compound, symmetry, system, method, remark, hole mass (harmonic mean over directions) [m_e]
1T-HfSe2, P-3m1, "sheet, 4 layers", LDA, doubtful: the gap is so narrow that the bands may be inverted, 0.167